crystal, case, theory, remark, "log10 of the net rate per site in s⁻¹, ignoring competing reactions (150 °C)", "log10 of the net rate per site in s⁻¹, ignoring competing reactions (250 °C)", "log10 of the net rate per site in s⁻¹, ignoring competing reactions (350 °C)", "log10 of the net rate per site in s⁻¹, ignoring competing reactions (450 °C)"
amorphous SiO₂ with 4.1 OH/nm², "reaction O-H* + Ru(cymene)(chd) → O-Ru(cymene)(chd·H)* (Ru(cymene)(chd) = (1,3-cyclohexadiene)(p-cymene)ruthenium), A = 1.45 nm², P = 10 Pa", transition-state theory on optB88-vdW//r2SCAN+rVV10, "r2SCAN+rVV10 missed its lab check on sticking probabilities; a lower path may exist; one patch of a glass that a learned potential made; the product can fall back, so it assumes a further step that takes 1 s; the saddle may be that of another motion; the slab has a lower form", -2.2, -3.1, -5.2, -6.7